We ran ωB97M-V//r2SCAN+rVV10 on NF₃ adsorbed on α-quartz SiO₂(0001) with 9.7 × 10¹⁴ geminal silanols per cm² (coverage 0.70 per nm², intact) (remark: the same calculation in r2SCAN+rVV10 missed its lab check) and found that its electronic adsorption energy ΔE_ads, exothermic negative is -0.20 eV.